DFT results

[HSE12] O3SnTa (space group C2), (100) surface plane, 7.7 Å thick: E_vac − E_VBM = 6.03 eV
[DFT-HSE06] KZnP (space group P-6m2), (11-20) surface, 12.1 Å film: E_vac − E_VBM = 3.95 eV
[vdW-DF3-opt2] CaRbSb (space group P4/nmm), (100) surface plane, 10.7 Å thick: E_vac − E_VBM = 3.51 eV
[r2SCAN+rVV10] CrNa2O4 (space group I-42m), (100) surface plane, 13.8 Å thick: E_vac − E_VBM = 6.86 eV